DFT results

- BaSrZn2Ge2 (space group P-3m1): AM05 formation energy from the elements -0.5 eV/atom
- Ti2Si3 (space group P63/mmc): r2SCAN+rVV10 formation energy from the elements -0.4 eV/atom
- B4NAs2Bi (space group I-4): hybrid DFT (HSE06) formation energy from the elements 0.3 eV/atom
- rhombohedral SrGeF (space group R-3m, #166): hybrid DFT (HSE06) formation energy from the elements -2.3 eV/atom
- trigonal TaSnSSe3 (space group P3m1, #156): rVV10 formation energy from the elements -0.5 eV/atom
- trigonal BaRaPd2O6 (space group P3m1, #156): MS1 formation energy from the elements -1.7 eV/atom
- hexagonal BaCuBi (space group P-6m2, #187): DFT (LDA) formation energy from the elements -0.6 eV/atom
- orthorhombic ordered Sn0.25Ge0.75O2 (space group Immm, #71): DFT-PBEsol formation energy from the elements -1.7 eV/atom
- CdZnSeTe (space group R3m): DFT (r2SCAN) formation energy from the elements -0.6 eV/atom
- Na3H2F (space group I4/mmm): hybrid DFT (HSE06) formation energy from the elements -1.1 eV/atom
- monoclinic ordered CaCu2Se0.5S1.5 (space group Cm, #8): SevenNet-l3i5+D3(BJ) (machine-learned potential) formation energy from the elements -1.0 eV/atom
- tetragonal KNaCdTe2 (space group I-4m2, #119): DFT (r2SCAN) formation energy from the elements -0.9 eV/atom
- Ni3Zn3Al (space group R-3m): vdW-DF-C09 formation energy from the elements -0.3 eV/atom
- orthorhombic ordered Mg0.25Zn0.75S0.75Te0.25 (space group Pmn21, #31): DFT (r2SCAN) formation energy from the elements -1.0 eV/atom
- orthorhombic ordered Ba0.5Ca0.5Mo2O4 (space group Amm2, #38): DFT-PBEsol formation energy from the elements -2.0 eV/atom
- CsH2I (space group Pmmn): mBEEF formation energy from the elements -0.9 eV/atom
- rhombohedral Sr2ScNbO6 (space group R-3, #148): DFT-PBEsol formation energy from the elements -3.2 eV/atom
- Ti2NbAl5 (space group Pmmm): vdW-DF-cx formation energy from the elements -0.4 eV/atom
- tetragonal Ti2Mo2Ru (space group I4/mmm, #139): mBEEF formation energy from the elements -0.5 eV/atom
- hexagonal Zr3PdAl3Si2 (space group P-62m, #189): hybrid DFT (HSE06) formation energy from the elements -0.8 eV/atom
- Na2NiPd2Se4 (space group Fmmm): hybrid DFT (HSE06) formation energy from the elements -0.7 eV/atom
- tetragonal Sc3Pd2Cu (space group P4/mmm, #123): r2SCAN+rVV10 formation energy from the elements -0.7 eV/atom
- cubic rubidium hexafluorohafnate (space group Fm-3m, #225): PET-MAD-S 1.6 (machine-learned potential) formation energy from the elements -3.7 eV/atom
- trigonal ScZrN (space group P3m1, #156): DFT (r2SCAN) formation energy from the elements -1.4 eV/atom